Calculated properties

Within optB86b-vdW, GeSi₂C₃ (#12) is found to have a DOS near EF (about ±0.4 eV) of 0.174 states/eV per atom.

Al₃InN₄ (#215) was studied in SevenNet-l3i5 (machine-learned potential), where its average volume per atom equals 11.8 Å3/atom.

Pb₃Sn₂O₇ (#139) was studied in PBEsol, where its formation energy per atom equals -1.38 eV atom⁻¹.

PbSi₅C₆ (#156) was studied in r2SCAN (remark: doubtful: it includes the strain energy of another functional's geometry), where its formation energy per atom equals 0.11 eV atom⁻¹.

Within PBE, Ta₄WC₅ (#166) is found to have a DOS near EF (about ±0.2 eV) of 0.348 states/eV per atom.

ScRh₆C₂Se₂ (#6) (biaxially strained by +2% in the (010) plane) was studied in PBEsol, where its DOS near EF (about ±0.4 eV) equals 0.610 states/eV per atom and its average in-plane stress (σxx + σyy)/2 (tensile > 0) equals 2.988 GPa.

Within LAK, ZrNb₂V₃N₆ (#156) is found to have a theoretical electronic band gap of 0.00 eV.

Si₂GeSn (#160) was studied in LDA, where its DOS near EF (about ±0.2 eV) equals 0.054 states/eV per atom.

Within MACE-MPA-0 (machine-learned potential), VTaGe₂ (#166) is found to have an average volume per atom of 16.6 Å3/atom.

Within PBEsol, Sc3GaO6 (R3) is found to have a crystal density of 4.525 g/cm3, an average nearest-neighbor distance of 2.004 angstrom, a cell length a of 5.232 angstrom, a cell parameter along the c axis of 13.96 angstrom and an avg. NN distance at the Sc site (6 neighbors) of 2.113 angstrom.

WVS₂Se₂ (#187) (+2% axial strain along [11̄00] at fixed cross-section) was studied in PBE+D3(BJ), where its theoretical electronic band gap equals 0.00 eV.

PtTe2 (P-3m1) was studied in PBE, where its DOS near EF (about ±0.2 eV) equals 0.422 states/eV per atom.